compound	system	functional	remark	result
a-SiO<sub>2</sub> with an OH site density of 4.1 sites/nm²	reaction O-[C3H9Si]* + MoOF4 → O-MoOF3* + [C3H9Si]F at a full inhibitor layer of (dimethylamino)trimethylsilane (bound by SiMe3(NMe2) + H* → SiC3H9* + C2H7N; 2.8 per nm²), less one molecule per cell,, at a gas pressure of 10 Pa, in a 1.45 nm² simulation cell	transition-state theory on HSE06-D3(BJ)//r2SCAN+rVV10	not checked against measurements; one patch of a glass that a learned potential made; the slab has a lower form; with estimated vibrations	log10 of the net rate per site in s⁻¹ at 250 °C, ignoring competing reactions -10.3; log10 of the net rate per site in s⁻¹ at 400 °C, ignoring competing reactions -8.0; log10 of the net rate per site in s⁻¹ at 550 °C, ignoring competing reactions -6.5
Si(100)-2×1:H, with a single H on every dimer atom	reaction EtOH → OEt* + H* (by O-H scission, opening one of the surface's Si-Si bonds; EtOH = ethanol), at a gas pressure of 10 Pa, in a 1.18 nm² simulation cell	transition-state theory on ωB97M-V//r2SCAN+rVV10	r2SCAN+rVV10 missed its lab check on sticking probabilities	log10 of the net rate per site in s⁻¹ at 150 °C, ignoring competing reactions -10.2; log10 of the net rate per site in s⁻¹ at 250 °C, ignoring competing reactions -8.2; log10 of the net rate per site in s⁻¹ at 350 °C, ignoring competing reactions -6.8; log10 of the net rate per site in s⁻¹ at 450 °C, ignoring competing reactions -5.8
a-HfO<sub>2</sub> with an OH site density of 6.7 sites/nm²	reaction O-H* + Hf(MeCp)2Me(OMe) → O-Hf(MeCp)2Me* + MeOH (Hf(MeCp)2Me(OMe) = methoxo(methyl)bis(methylcyclopentadienyl)hafnium) at a full inhibitor layer of trimethoxy(propyl)silane (bound by Si(nPr)(OMe)3 + H* → SiC5H13O2* + CH4O; 2.5 per nm²), at a gas pressure of 10 Pa, in a 1.19 nm² simulation cell	transition-state theory on ωB97M-V//r2SCAN+rVV10	not checked against measurements; a structure isn't fully relaxed; from a constrained structure, not a true saddle; one patch of a glass that a learned potential made; the final products' energy is unknown; with estimated vibrations	log10 of the net rate per site in s⁻¹ at 150 °C, ignoring competing reactions -50.9; log10 of the net rate per site in s⁻¹ at 250 °C, ignoring competing reactions -42.0; log10 of the net rate per site in s⁻¹ at 350 °C, ignoring competing reactions -35.9
bare Cu(111) slab	reaction Hf(NMe2)4 → C8H23HfN4* + H* (by C-H scission; Hf(NMe2)4 = tetrakis(dimethylamido)hafnium) at a full inhibitor layer of butyl(dimethylamino)dimethylsilane (bound by SiMe2(nBu)(NMe2) → SiC8H20N* + ½ H2; 1.3 per nm²), less one molecule per cell,, at a gas pressure of 10 Pa, in a 1.48 nm² simulation cell	transition-state theory on r2SCAN+rVV10	not checked against measurements; assumes that the H is carried off; no path to this product was searched; with estimated vibrations	log10 of the net rate per site in s⁻¹ at 150 °C, ignoring competing reactions -0.3; log10 of the net rate per site in s⁻¹ at 250 °C, ignoring competing reactions -1.3; log10 of the net rate per site in s⁻¹ at 350 °C, ignoring competing reactions -1.9